ScHf6N(11-1) slab in C2/c | r2SCAN meta-GGA | surface energy: 2.0 J m-2